Calculated properties

compound	symmetry	system	method	remark	result
Mn₅PtNi₆	Pmmm	neutral Ni vacancy (next to 6 Mn, 4 Ni and 2 Pt), 24-atom supercell	HISS	-	total spin moment per cell 48.95 Bohr magnetons; maximum atom-resolved spin moment 4.154 Bohr magnetons
Mn₂FeSi	I4/mmm	neutral Mn on the Fe site, 32-atom supercell	DFT-r2SCAN	doubtful: the cell may not be fully relaxed	total spin moment per cell 60.25 Bohr magnetons; maximum atom-resolved spin moment 3.203 Bohr magnetons
Mg₂SiO₄ (magnesium orthosilicate)	P-3m1	Ga incorporated on the Si sublattice, 1 out of 6	rSCAN	-	total spin moment per cell 1 Bohr magnetons; maximum atom-resolved spin moment 0.188 Bohr magnetons
beta-zinc oxalate	-	Ag incorporated on the Zn sublattice, 1 out of 4	rVV10	-	total spin moment per cell 1 Bohr magnetons; maximum atom-resolved spin moment 0.447 Bohr magnetons
In3Ga2AlN6	R3	Pb substituting for Ga (site 1 of 2), 1 in 4	DFT-r2SCAN	-	total spin moment per cell 0.906 Bohr magnetons; maximum atom-resolved spin moment 0.194 Bohr magnetons
ReSSe	I-4m2	neutral interstitial H, 24-atom supercell	DFT-PBEsol	doubtful	total spin moment per cell 0.007 Bohr magnetons; maximum atom-resolved spin moment 0.001 Bohr magnetons
Ag₂MnSnS₄	I-4	Bi incorporated on the Sn sublattice, 1 out of 4	DFT-PBEsol	doubtful	total spin moment per cell 0.295 Bohr magnetons; maximum atom-resolved spin moment 3.828 Bohr magnetons
Sr₂ZnGe₂OS₆	P-42₁m	N incorporated on the S sublattice (next to 1 Ge), 1 out of 12	DFT-r2SCAN	-	total spin moment per cell 0.999 Bohr magnetons; maximum atom-resolved spin moment 0.560 Bohr magnetons
PbZr₃O₇	P2₁/m	P incorporated on the O sublattice (site 6 of 7), 1 out of 28	DFT-PBEsol	-	total spin moment per cell 1 Bohr magnetons; maximum atom-resolved spin moment 0.362 Bohr magnetons
ZrTiGe4O12	C2	neutral Li interstitial, 36-atom cell	SCAN+rVV10	-	total spin moment per cell 1 Bohr magnetons; maximum atom-resolved spin moment 0.841 Bohr magnetons
Ra₂TeF₂	I4/mmm	Sb incorporated on the Te sublattice, 1 out of 5	DFT-PBEsol	-	total spin moment per cell 1 Bohr magnetons
monoclinic wolframite scandium niobate	-	Y incorporated on the Nb sublattice, 1 out of 4	revTPSS	-	total spin moment per cell 2 Bohr magnetons; maximum atom-resolved spin moment 0.272 Bohr magnetons